Computed values

- monoclinic CuInF4 in #12: PET-MAD-S 1.6 (machine-learned potential) volume per atom 14.1 Å3/atom
- Cs4NCl in P-43m: PBEsol volume per atom 61.5 Å3/atom
- tetragonal In2AlGaSb4 in #121: PET-MAD-S 1.6+D3(BJ) (machine-learned potential) volume per atom 31.5 Å3/atom
- L10 CuNi in #123: EAM (force field) volume per atom 11.6 Å3/atom
- monoclinic Sn2Si3CGe4 in #8: PBE volume per atom 21.8 Å3/atom
- Sn2Ge2S5Se3 in Cm: SevenNet-l3i5 (machine-learned potential) volume per atom 23.9 Å3/atom
- hexagonal Pd6GeSi2 in #189: r2SCAN volume per atom 14.5 Å3/atom
- orthorhombic AgBiS in #62: PBE volume per atom 29.3 Å3/atom
- Ag2Ni2Cd3Sn3 in Pm: PBE volume per atom 20.5 Å3/atom
- triclinic YScAl2N4 in #1: PBEsol volume per atom 10.8 Å3/atom
- Li4Zn4As3P in P-43m: LDA volume per atom 16.0 Å3/atom
- monoclinic W3MoS7Te in #8: PBE+D3(BJ) volume per atom 18.4 Å3/atom
- trigonal AuCuSn2 in #164: PBEsol volume per atom 20.3 Å3/atom
- monoclinic Sc2TiSiO7 in #8: rigid-ion Morse (force field) volume per atom 12.5 Å3/atom
- monoclinic Sr2Hf2Pb2As in #9: PBE volume per atom 28.9 Å3/atom
- monoclinic In2Ga6P6AsSb in #8: PBE volume per atom 23.6 Å3/atom